{"compound": "InGaSeTe", "space_group": "P4/mmm, no. 123", "method": "DFT-PBE", "remark": "without LO-TO splitting", "ω_max(Γ) [cm⁻¹]": 155}
{"compound": "Bi5AsSe3Te3", "space_group": "P3m1", "method": "r²SCAN+rVV10", "remark": "without LO-TO splitting", "ω_max(Γ) [cm⁻¹]": 186}
{"compound": "pyrochlore Y2Hf2O7", "space_group": "Fd-3m", "system": "at 8 GPa", "method": "SevenNet-0 (machine-learned potential)", "remark": "without LO-TO splitting", "ω_max(Γ) [cm⁻¹]": 814}
{"compound": "InAlO3", "space_group": "C2/m", "method": "MACE-MPA-0+D3(BJ) (machine-learned potential)", "remark": "without LO-TO splitting", "ω_max(Γ) [cm⁻¹]": 761}
{"compound": "IrPtNi₂Si₄", "space_group": "Pm, no. 6", "method": "MACE-MPA-0 (machine-learned potential)", "remark": "without LO-TO splitting", "ω_max(Γ) [cm⁻¹]": 427}
{"compound": "Cs₆OI₄", "space_group": "R3̄c, no. 167", "method": "MACE-MPA-0 (machine-learned potential)", "remark": "without LO-TO splitting", "ω_max(Γ) [cm⁻¹]": 191}
{"compound": "HgTaO₃", "space_group": "Pm3̄m, no. 221", "method": "vdW-DF", "remark": "without LO-TO splitting", "ω_max(Γ) [cm⁻¹]": 438}
{"compound": "fluorite-type TiH₂", "system": "-2.4% uniaxial strain along [111]", "method": "DFT-r2SCAN", "remark": "without LO-TO splitting", "ω_max(Γ) [cm⁻¹]": 1388}
{"compound": "ordered AlP₀.₅As₀.₅", "space_group": "P3m1, no. 156", "system": "+0.75% biaxial strain in the (0001) plane", "method": "DFT-PBEsol", "remark": "without LO-TO splitting", "ω_max(Γ) [cm⁻¹]": 454}
{"compound": "Sb₂S₃", "space_group": "Pnma, no. 62", "system": "-1.5% uniaxial strain along [010]", "method": "CHGNet 0.3.0+D3(BJ) (machine-learned potential)", "remark": "without LO-TO splitting", "ω_max(Γ) [cm⁻¹]": 230}
{"compound": "CuAlTe2", "space_group": "P3m1", "system": "-0.5% biaxial strain in the (0001) plane", "method": "DFT (LDA)", "remark": "without LO-TO splitting", "ω_max(Γ) [cm⁻¹]": 362}
{"compound": "CuAu-I Ga₀.₅Al₀.₅As", "system": "+2% biaxial strain in the (001) plane", "method": "PET-OMat-S (machine-learned potential)", "remark": "without LO-TO splitting", "ω_max(Γ) [cm⁻¹]": 347}